Simulation summary

Within HSE06, the Sn–Mn complex (Sn_Ga–Mn_Ga) in GaN (charge +1, spin 2, about C1 symmetry, nucleus: Ga with 4 N at 1.94 to 1.96 Å, 3.16 Å from the atom with the most spin) is found to have a nuclear quadrupole coupling constant (NQCC) of gallium-69 of 6.06 MHz, an EFG asymmetry parameter η of 0.80, a net unpaired spin inside the atomic Voronoi polyhedron of 0.010 electrons, a PAW-sphere s spin population of the atom of 0.004 electrons, a site-projected net spin of p character (PAW sphere) of 0.007 electrons and an atomic d spin population ρd (PAW sphere) of 0.001 electrons.